## HgCdTe2 (space group P3m1)
r2SCAN+rVV10 results
ΔE(VB1–VB2): 0.00 eV

## Mo2InKO8 (space group Pnma)
r2SCAN results
ΔE(VB1–VB2): 0.00 eV

## GaTb4SbS9 (space group Aea2)
r2SCAN results
ΔE(VB1–VB2): 0.00 eV

## Ba2CaMoO6 (space group Fm-3m)
r2SCAN results
ΔE(VB1–VB2): 0.00 eV

## Bi2AgLiS4 (space group P2/m)
r2SCAN results
ΔE(VB1–VB2): 0.64 eV

## LaBa2TlO5 (space group Cmc21)
r2SCAN results
ΔE(VB1–VB2): 0.00 eV

## BaPr2Ti3O10 (space group Cmcm)
r2SCAN results
ΔE(VB1–VB2): 0.02 eV

## Dy4GaSbS9 (space group Aea2)
r2SCAN results
ΔE(VB1–VB2): 0.00 eV